Simulation summary

We ran HSE06 hybrid DFT on a complex of an interstitial H atom and F substituting for O in cubic yttrium sesquioxide (lowest-energy configuration for each charge state) (remark: not checked against measurements) and found that its P_min (q = 0), lowest principal value of the elastic dipole tensor Pij (P > 0 for expansion) is 2.8 eV, its median of the three elastic dipole tensor eigenvalues for the defect with charge 0 (positive when the crystal tends to expand) is 3.5 eV and its highest principal component of the elastic dipole tensor, P_max (charge state 0, positive for expansion of the host) is 4.9 eV. When a complex of an interstitial Cu atom and N substituting for O in monoclinic hafnium(IV) oxide (lowest-energy configuration for each charge state) is calculated with DD-r2SCAN (remark: not checked against measurements), the P_min (q = 0), lowest principal value of the elastic dipole tensor Pij (P > 0 for expansion) is 6.7 eV, the median of the three elastic dipole tensor eigenvalues for the defect with charge 0 (positive when the crystal tends to expand) is 9.4 eV and the highest principal component of the elastic dipole tensor, P_max (charge state 0, positive for expansion of the host) is 15.1 eV.